First-principles data

C4H7BrClNS2 (space group Cc) was studied in r2SCAN+SOC (remark: doubtful), where its m_e* equals 6.84 m0.
Within SCC-DFTB+LJ (tight binding), C4H6 (space group C2/m) ((001) biaxial strain, ε = -0.75%) (remark: doubtful) is found to have a m_e* of 3.71 m0.
C12H8AgN5O3 (space group C2) (at 1.5 GPa) was studied in r2SCAN+D3(BJ), where its m_e* equals 2.06 m0.
GaScO3 (space group R3m) was studied in GGA-PBEsol, where its m_e* equals 0.28 m0.
Within WC, TlRbK2Cl4 (space group P2/m) is found to have a m_e* of 0.66 m0.
Within rev-vdW-DF2, YClAt2 (space group R3m) is found to have a m_e* of 0.61 m0.
Within optB88-vdW, RbAlSe2O8 (space group P-3m1) is found to have a m_e* of 0.50 m0.
Within SCAN+rVV10, C3H12AlN (space group R3m) (in the C3H12GaN lattice) is found to have a m_e* of 1.63 m0.
LiLaTe2 (space group R-3m) was studied in GGA-PBEsol, where its m_e* equals 0.38 m0.
Measurements on unstrained SnO2 (P42/mnm) find an electron mass of 0.3 m_e (density-of-states). Within GGA-PBEsol, alpha-PbO2-type SnO2 ((100) biaxial strain, ε = -4.5%) is found to have a m_e* of 0.19 m0.
Within GGA-PBEsol, Cu2ZnTiSe4 (space group I-42m) is found to have a m_e* of 1.10 m0.
Within GGA-PBEsol, NaHgSe (space group C2/m) (+2% strain along [001], no Poisson relaxation) is found to have a m_e* of 0.21 m0.
Mg2Hg2SSe3 (space group R3m) was studied in EV93, where its m_e* equals 0.10 m0.
Sc2Si4O11 (space group P-1) (+0.8% uniaxial deformation along [100]) was studied in r2SCAN+rVV10, where its m_e* equals 1.42 m0.
Within GGA-PBEsol, alpha-B2O3 (+3% uniaxial deformation along [0001]) is found to have a m_e* of 1.59 m0.
Within WC, CsClF2 (space group P63/mmc) is found to have a m_e* of 1.48 m0.
Within r2SCAN+D3(BJ), Cd4STe3 (space group P-43m) (in the Hg4STe3 lattice) is found to have a m_e* of 0.10 m0.
Within r2SCAN+D3(BJ), Ge2H4O2SSe (space group Pc) (at 1 GPa) is found to have a m_e* of 0.81 m0.
RbAsS3 (space group Immm) (in the CsAsS3 lattice) was studied in r²SCAN, where its m_e* equals 1.38 m0.
Within HSE, SnGeS4 (space group P-42c) (remark: doubtful) is found to have a m_e* of 0.26 m0.
Within r2SCAN+rVV10, CsRbPtC2 (space group P3m1) is found to have a m_e* of 0.35 m0.
Within r²SCAN, CaPdO3 (space group P63/mmc) (at 4 GPa) is found to have a m_e* of 0.88 m0.
Within r2SCAN+rVV10, SnFBr (space group P21/m) is found to have a m_e* of 0.36 m0.
As measured, CuGaS2 (I-42d) has an electron mass of 0.13 m_e (phase-shift-difference). Within r²SCAN, chalcopyrite CuGaS2 (space group I-42d) is found to have a m_e* of 0.17 m0.